DFT results

Compound & Space group & System & Theory & Result & measured \\
\hline
rhombohedral ordered Hf$_{0.5}$Zr$_{2.5}$N$_{2}$ & R-3m, rhombohedral & - & DFT (r2SCAN) & shear modulus G 112 GPa; Young's modulus 283 GPa & - \\
NaCl-type barium sulphide & - & - & AFQMC on cohesion (with the RPA's size correction) & auxiliary-field QMC cohesive energy E$_{coh}$ 4.89 eV/atom; ratio of the correlation contribution to the total cohesive energy 28 % & cohesive energy 217.6 kcal/mol (experimental atomization energy per formula unit) \\
orthorhombic manganese tetraboride & Pnnm, orthorhombic & - & PBEsol+DMFT at 600 K with a fixed double counting, paramagnetic & E$_{g}$ (DMFT, paramagnetic) 0.0 eV; DMFT quasiparticle mass enhancement m*/m$_{b}$ 1.94; DMFT Sommerfeld coefficient per mole of formula units 9.6 mJ/(mol K²); DMFT local moment μ$_{loc}$ (instantaneous) 1.803 μ_B; long-time local moment from DMFT 0.46 μ_B & - \\
monoclinic Ca$_{2}$MoO$_{5}$ (calcium molybdenum oxide) & C2, monoclinic & - & AFQMC on cohesion (against r²SCAN) & change in cohesive energy on going from DFT to auxiliary-field QMC -0.12 eV/atom & - \\
monoclinic ordered Hf$_{0.25}$Ti$_{0.75}$O$_{2}$ & P2/c, monoclinic & - & hybrid DFT (HSE06) & HSE06 Young's modulus 234 GPa; G$_{HSE06}$ 89 GPa; K$_{HSE06}$ 215 GPa; longitudinal acoustic impedance ρv_L 44.13 MRayl & - \\
alpha-beryllium sulphate & - & (112) slab & DFT (r2SCAN) & surface formation energy 0.61 J/m² & - \\
Rb2Mg(H2P2O7)2·2H2O & P-1 & - & r²SCAN+rVV10 & incompressibility 25 GPa & - \\
BiCuOS & P4/nmm & - & DFT (r2SCAN) & volume per atom 16.1 A^3/atom & - \\